DFT results

Crystal; Case; Method; On-site force constant of Bi (in any direction) [eV/Å²]
MgO; Bi replacing Mg (Bi_Mg), in the q = +3 charge state; PBEsol; 36.6